First-principles data

According to r²SCAN with HSE06 band edges, an aluminum monovacancy in aluminum orthotantalate (AlTaO4) [C2/m, monoclinic] (remark: further charges may be stable) has a unpaired electrons (charge +1) of 2, a unpaired electrons (charge -1) of 0.00, a unpaired electrons (charge -2) of 1 and a unpaired electrons (charge -3) of 0.00.